rhombohedral KSr2InBr6 in R3, rhombohedral, tellurium substituting for bromine (Te_Br) (site 1 of 2), 1 out of 18 by HSE06 => substitution energy 2.38 eV
triclinic PdFe2Cu2Ni2 in P-1, triclinic by HSE06 => net moment 1.19 μB per atom
tetragonal Mg4LaGa3 in P4/mmm, tetragonal, neutral vacant gallium site (Va_Ga) (9-fold site), 32-atom host supercell by r2SCAN => density of states within about 0.4 eV of the Fermi level 0.371 states/eV per atom
PbZnTe2 in R3m, sheet, 1 layer by rVV10 => cleavage energy 0.33 J/m²
orthorhombic Sr2Ir4InSb3 in C222, orthorhombic by r2SCAN => density of states within about 0.4 eV of the Fermi level 0.524 states/eV per atom
orthorhombic plumbous oxide in Pnma, orthorhombic, free-standing 2D crystal, 4L by HSE06 => calculated band gap 2.69 eV [expt.: bulk PbO (phase not stated): band gap 2.8 eV]
orthorhombic Ni5Si2 in Cccm, orthorhombic, (110) facet, slab thickness = 10.0 Å by r2SCAN => calculated band gap 0.00 eV
monoclinic PbCd2SeTe2 in Cm, monoclinic, (010) facet, slab thickness = 4.5 Å by r2SCAN => ionization potential 5.52 eV
LaHg2, (11-20) film, about 8 Å thick, with Cu for the outermost Hg by PBEsol => density of states within about 0.2 eV of the Fermi level 0.991 states/eV per atom
orthorhombic MnFe2Ni3 in Amm2, orthorhombic by BLYP => net moment 1.54 μB per atom
tetragonal NbW in P4/nmm, tetragonal by r2SCAN => density of states within about 0.4 eV of the Fermi level 0.661 states/eV per atom
cubic ZrTi2H4 in Fd-3m, cubic, tin substituting for titanium (Sn_Ti), 1 out of 16 by r2SCAN => mean distance from the doped site to its 6 nearest neighbours 2.885 Å, change in volume per atom -0.112 %
orthorhombic NbCo3Ni3Al in Amm2, orthorhombic, gallium substituting for aluminum (Ga_Al), 1 out of 4 by HSE06 => density of states within about 0.4 eV of the Fermi level 0.364 states/eV per atom, spin polarisation near the Fermi level -21.57 %, net spin moment of the cell 19.57 μB, largest spin moment on one atom 1.938 μB
orthorhombic ZnAg4 in Immm, orthorhombic by MACE-MPA-0 (machine-learned potential) => volume 17.4 Å³ per atom
orthorhombic TaNbNi2Si2 in Pmn2_1, orthorhombic by TM (remark: doubtful: it includes the strain energy of another functional's geometry) => energy of mixing from NbNiSi and TaNiSi in the Pnma structure -1.174 meV/atom
cubic MnRu2As in Fm-3m, cubic, (110) facet, slab thickness = 8.4 Å by WC => work function 4.66 eV